r²SCAN+U+rVV10 predicts that Br4CoNaRb [P21/m, no. 11] has a hole mass (along b) of 3.5 m_e, a hole mass (at 7° from a) of 7.5 m_e and a hole mass (at 7° from the normal to the ab plane) of 40 m_e.

r²SCAN+U gives AgCl6LiU [P-31c, no. 163] a hole mass (in the ab plane) of 4.8 m_e and a hole mass (along c) of 9.3 m_e.